First-principles data

B4N2PAs [P3m1], at 6 GPa; DFT (r2SCAN); average DOS within approximately ±0.2 eV of the Fermi level 0.054 states/eV per atom
Nb2Ni [P63/mmc]; DFT (PBEsol); volume 15.2 Å3/atom
Zn2SnSe4 [I-4]; OFR2; electron effective mass 0.13 m₀
AgAlO2 [No. 122]; vdW-DF2; ΔEf -2.30 eV atom⁻¹
TiCuZn [P4mm]; PET-OMat-S (machine-learned potential); volume 14.4 Å3/atom
AgTaO3 [No. 167]; DFT (r2SCAN); ρ 9.235 g/cm3; average nearest-neighbour interatomic distance 2.080 angstrom; a 5.522 angstrom; unit-cell parameter c 13.76 angstrom; average bond length from Ag to its 6 closest atoms 2.626 angstrom; vs measured: AgTaO3 (perovskite type): density = 9.244 g/cm³ (X-ray cell volume)
LaAuGa6 [No. 123], +2% (100) biaxial strain, out-of-plane dimension fixed; DFT (r2SCAN); average DOS within approximately ±0.2 eV of the Fermi level 0.263 states/eV per atom; elastic strain energy 8.629 meV atom⁻¹; mean in-plane normal stress in the tension-positive convention 3.273 GPa
TiVNb6 [P4/mmm], on the lattice of TiVMo6; DFT (r2SCAN); average nearest-neighbour interatomic distance 2.698 angstrom; mean bond length between the Nb site and its 8 nearest neighbours 2.708 angstrom